First-principles data

| Formula | Symmetry | Case | Method | Density of states within about 0.2 eV of the Fermi level [states/eV per atom] |
|---|---|---|---|---|
| hexagonal HfOsAs | P6̄2m | (101̄0)-oriented surface, slab thickness = 5.6 Å | HSE06 | 0.408 |